Q: What does DFT (r2SCAN) give for Cu2GeTeS2 in Imm2?
A: The G is 33 GPa and the E is 86 GPa.

Q: What does DFT (r2SCAN) give for RhZn in #221?
A: The G is 84 GPa and the E is 221 GPa.

Task: estimate the DFT (r2SCAN) result for Tb4PtZn3 in #123.
Answer: G 37 GPa and E 95 GPa

Task: estimate the r2SCAN+rVV10 result for Cd4SeS3 in #31.
Answer: G 15 GPa and E 42 GPa

Task: estimate the DFT (r2SCAN) result for Sc2TeS2 in Fddd.
Answer: G 33 GPa and E 83 GPa

Task: estimate the DFT (r2SCAN) result for Ag2TiTe3 in C2/m.
Answer: G 17 GPa and E 45 GPa

Task: estimate the DFT (r2SCAN) result for Ca2Ta2O7 in Fd-3m.
Answer: G 108 GPa and E 266 GPa

Q: What does DFT-PBEsol give for Y4AsTe3 in #65?
A: The G is 36 GPa and the E is 92 GPa.

Task: estimate the DFT (r2SCAN) result for SiP4O12 in #60.
Answer: G 22 GPa and E 52 GPa

Q: What does DFT (r2SCAN) give for Sc6FeAl2 in #225?
A: The G is 39 GPa and the E is 96 GPa.

Q: What does r2SCAN+U give for pyrochlore Y2V2O7?
A: The G is 97 GPa and the E is 253 GPa.

Task: estimate the DFT (r2SCAN) result for CaY2Te4 in #10.
Answer: G 23 GPa and E 57 GPa